Calculated properties

Compound, System, Method, Remark, "Solute segregation energy at the as-cleaved fracture surface, no redistribution to more stable sites, relative to a substitutional site in bulk Ir (negative means attraction to the surface) [eV]"
Co at the Σ5 (310)[001] symmetric tilt grain boundary in fcc Ir, one solute atom per 0.94 nm², r2SCAN, not checked against measurements, 0.15